Computed values

r²SCAN+D3(BJ) run on CH4N2S (P4/nmm, #129) finished: volume = 10.9 Å³ per atom